Calculated properties

rev-vdW-DF2 gives HCOO adsorbed on Rh(211) precovered with 1.7 (MeCp) per nm² (1.78 nm² cell) (remark: this method missed its lab check on clean surfaces; the layer has a lower arrangement that the search missed; the clean surface's cell may differ in width) an adsorption energy penalty vs. the clean surface (positive = weaker binding) of -0.13 eV.
RPBE//rev-vdW-DF2 gives SiHCl3 on Si-terminated NbSi2(10-12) with 7.8 preadsorbed CH3 per nm² (surface cell area 1.53 nm²) (remark: the same calculation in rev-vdW-DF2 missed its lab check on clean surfaces; the surface itself rearranges; an adsorbed state may be short-lived; may include a further rebuilding of the surface) an adsorption energy penalty vs. the clean surface (positive = weaker binding) of -0.02 eV.
r2SCAN+rVV10//rev-vdW-DF2 gives Me-amd adsorbed on Ru(10-15) precovered with 17.7 Si per nm² (1.69 nm² cell, Me-amd: N,N'-dimethylacetamidinate) (remark: the same calculation in rev-vdW-DF2 missed its lab check on clean surfaces; the surface itself rearranges; the layer rearranges into a lower form than its reference; the layer is metastable; the clean surface's cell may differ in width) an adsorption energy penalty vs. the clean surface (positive = weaker binding) of 0.45 eV.
rev-vdW-DF2 predicts that adsorbed SiH3SiHSiH3 on Si-terminated CoSi2(111) carrying 9.0 pre-adsorbed Cl per nm² (surface cell area 1.12 nm²) (remark: this method missed its lab check on clean surfaces; the layer rearranges into a higher form than its reference, and a lower one may exist; a bond is so stretched that an adsorbate may be little more than its pieces; an adsorbed state may be short-lived; may include a further rebuilding of the surface; the clean surface was searched harder than the layer) has an adsorption energy penalty vs. the clean surface (positive = weaker binding) of 2.49 eV.
r2SCAN+rVV10//rev-vdW-DF2 predicts that adsorbed SiHI2 on dmap-precovered (1.9 nm⁻²) Ni/Si-terminated NiSi(111) (1.54 nm² cell, dmap: 1-dimethylamino-2-propoxide) (remark: the same calculation in rev-vdW-DF2 missed its lab check on clean surfaces; an adsorbed state may be short-lived; the layer has a lower arrangement that the search missed; the clean surface's cell may differ in width) has an adsorption energy penalty vs. the clean surface (positive = weaker binding) of -0.10 eV.
rev-vdW-DF2 gives H2 adsorbed on the Al/Ir-terminated (110) surface of IrAl precovered with Al at 3.9 nm⁻² (surface cell area 1.02 nm²) (remark: this method missed its lab check on clean surfaces; it may split as it lands) an adsorption energy penalty vs. the clean surface (positive = weaker binding) of -0.02 eV.
r2SCAN+rVV10//rev-vdW-DF2 predicts that SiH3SiH2SiH2 adsorbed on Co/Si-terminated CoSi(100) precovered with 1.3 iPr-amd per nm² (1.56 nm² cell, iPr-amd: N,N'-diisopropylacetamidinate) (remark: the same calculation in rev-vdW-DF2 missed its lab check on clean surfaces; an adsorbate has partly split; an adsorbed state may be short-lived; the clean surface was searched harder than the layer; the slab's lower magnetic state isn't used; the clean surface's cell may differ in width) has an adsorption energy penalty vs. the clean surface (positive = weaker binding) of 0.84 eV.
rev-vdW-DF2 gives N2 adsorbed on Ir(111) precovered with 2.5 Me-amd per nm² (1.61 nm² cell, Me-amd: N,N'-dimethylacetamidinate) (remark: this method missed its lab check on clean surfaces; the clean surface's cell may differ in width) an adsorption energy penalty vs. the clean surface (positive = weaker binding) of 0.01 eV.
optB88-vdW//rev-vdW-DF2 predicts that Cu(dmap) adsorbed on Al-terminated θ-CuAl2(001) precovered with 10.9 O per nm² (1.83 nm² cell, dmap: 1-dimethylamino-2-propoxide) (remark: the same calculation in rev-vdW-DF2 missed its lab check on clean surfaces; the surface itself rearranges; the layer rearranges into a lower form than its reference; the clean surface's cell may differ in width; it binds differently on the clean surface) has an adsorption energy penalty vs. the clean surface (positive = weaker binding) of -0.17 eV.
rev-vdW-DF2 gives Mo(cyclo[CCHCHCHCHCH])(CO)3 adsorbed on Mo(110) precovered with 11.4 O per nm² (surface cell area 1.75 nm²) (remark: this method missed its lab check on clean surfaces; an adsorbate's ring lies on the surface, and has nearly left its metal; the layer has a lower arrangement that the search missed) an adsorption energy penalty vs. the clean surface (positive = weaker binding) of 4.06 eV.
optB88-vdW//rev-vdW-DF2 gives Si2H6 adsorbed on Si-terminated Mo3Si(110) precovered with 17.7 F per nm² (1.35 nm² cell) (remark: the same calculation in rev-vdW-DF2 missed its lab check on clean surfaces; the surface itself rearranges; it may split as it lands; an adsorbate has partly split; it binds differently on the clean surface) an adsorption energy penalty vs. the clean surface (positive = weaker binding) of 1.11 eV.
RPBE//rev-vdW-DF2 gives SiH3N(CH3)2 adsorbed on Ru/Si-terminated CsCl-type RuSi(110) precovered with 4.1 N(CH3)2 per nm² (surface cell area 0.97 nm²) (remark: the same calculation in rev-vdW-DF2 missed its lab check on clean surfaces; the surface itself rearranges; the layer rearranges into a higher form than its reference, and a lower one may exist; a pose with a barely broken bond is lower; an adsorbed state may be short-lived; it may split as it lands) an adsorption energy penalty vs. the clean surface (positive = weaker binding) of 1.71 eV.
RPBE//rev-vdW-DF2 gives SiH3N(CH3)2 adsorbed on Si-terminated tetragonal WSi2(112) precovered with 4.0 N(CH3)2 per nm² (surface cell area 1.24 nm²) (remark: the same calculation in rev-vdW-DF2 missed its lab check on clean surfaces; it binds differently on the clean surface) an adsorption energy penalty vs. the clean surface (positive = weaker binding) of 0.50 eV.
optB88-vdW//rev-vdW-DF2 predicts that AlH3(N(CH3)3) adsorbed on Al-terminated Al3Ti(110) precovered with 3.6 N(CH3)2 per nm² (surface cell area 1.4 nm²) (remark: the same calculation in rev-vdW-DF2 missed its lab check on clean surfaces; an adsorbed state may be short-lived; it may split as it lands; it binds differently on the clean surface) has an adsorption energy penalty vs. the clean surface (positive = weaker binding) of 0.68 eV.
r2SCAN+rVV10//rev-vdW-DF2 gives Al(CH3)2Cl adsorbed on Al-terminated RuAl(100) precovered with 1.9 dmbd per nm² (1.61 nm² cell, dmbd: 2,3-dimethylbutadiene) (remark: the same calculation in rev-vdW-DF2 missed its lab check on clean surfaces; the clean surface's cell may differ in width) an adsorption energy penalty vs. the clean surface (positive = weaker binding) of 0.14 eV.
RPBE//rev-vdW-DF2 predicts that Al(CH3)2Cl adsorbed on Al-terminated γ-TiAl(110) precovered with 8.8 CH3 per nm² (surface cell area 1.37 nm²) (remark: the same calculation in rev-vdW-DF2 missed its lab check on clean surfaces; the surface itself rearranges; the layer rearranges into a lower form than its reference; an adsorbed state may be short-lived; the layer has a lower arrangement that the search missed; the search may have missed a lower arrangement of the layer; may include a further rebuilding of the surface; the layer is metastable; it binds differently on the clean surface) has an adsorption energy penalty vs. the clean surface (positive = weaker binding) of 2.00 eV.